Computed values

Q: What does r2SCAN give for Sr2MgRh4As3 [P-4m2]?
A: The reflectance at a wavelength of 450 nm is 47 %, the reflectance at a wavelength of 550 nm is 55 %, the reflectance at a wavelength of 633 nm is 52 % and the reflectance at a wavelength of 650 nm is 52 %.

Task: estimate the r2SCAN+SOC result for Br₆CeCsLi [P3̄1c].
Answer: Eg (r2SCAN+SOC) 1.38 eV

Task: estimate the r2SCAN result for CdF₈K₂La [Pmmm].
Answer: volume magnetization μ0M 0.059 T

Q: What does r2SCAN+rVV10 give for BaCeCuSe₂Te [Cmcm]?
A: The Se 4p-band center vs. VBM (occupied states) is -3.01 eV.

Task: estimate the r2SCAN result for Ir₃Pt₃V₂ [Pm].
Answer: stiffness coefficient c46 -1.1 GPa

Task: estimate the r2SCAN shifted to the HSE06 gap result for BrF₃Th [Pnma].
Answer: photon energy at which the direct absorption coefficient reaches 1 μm⁻¹ 5.37 eV, calculated excess of the optical onset over the energy gap 0.28 eV, photon energy at which the direct absorption coefficient reaches 10 μm⁻¹ 5.63 eV, direct absorption coefficient at 589 nm 0.00 per μm and theoretical maximum power conversion efficiency of a 0.5 μm thick solar cell from direct absorption 0.0 %

Task: estimate the r2SCAN shifted to the HSE06 gap result for H₂Na₄O [Pbam].
Answer: photon energy at which the direct absorption coefficient reaches 1 μm⁻¹ 3.72 eV, calculated excess of the optical onset over the energy gap 0.21 eV, photon energy at which the direct absorption coefficient reaches 10 μm⁻¹ 4.25 eV, direct absorption coefficient at 589 nm 0.00 per μm and theoretical maximum power conversion efficiency of a 0.5 μm thick solar cell from direct absorption 0.4 %

Q: What does r2SCAN+rVV10 give for BCY₂ [C2/m]?
A: The N(EF) is 0.40 per eV per atom.